ZrWMoN2 (zirconium tungsten molybdenum nitride) (Cc), (010) facet, 10.4 Å thick film | HSE06 hybrid DFT | density of states within about 0.2 eV of the Fermi energy 0.317 states/eV per atom
ordered Ta0.5Nb0.5Co (P21/m), (010) facet, 5.9 Å thick film | vdW-DF2 | density of states within about 0.2 eV of the Fermi energy 1.133 states/eV per atom